First-principles data

α-cristobalite SiO2(101) with 4.9 single silanols per nm², V atom (in Cl2H2NV; bonded to N and 2 Cl, and to O of the surface) of the adsorbed product of the step O-VCl3* + NH3 → O-VCl2(NH2)* + HCl (earlier: VCl4 binds at O-H and loses Cl as HCl), coverage 0.61 per nm² by PBEsol ΔSCF on r2SCAN+rVV10 geometries (remark: its lab check passed, but had no case like this; its calibration, in a metal, may not carry over; the product may have lower forms; less sure, as electrons probably drifted into a level that the hole pulls down; about the mean of a spin-split line; less sure for a transition metal in a compound) → V 2p3/2 BE (vs. E_vac of the adsorbate-free surface, one-point calibration to experiment) 521.72 eV